Q: What does Meep, on r²SCAN give for W2MoB3 in Cmcm, no. 63 (gap: HSE06, wavelength: 248, period: 100, width: 30, height: 150)?
A: The wire-grid PER at 248 nm is 40.5 dB and the wire-grid polarizer transmittance at 248 nm is 40 %.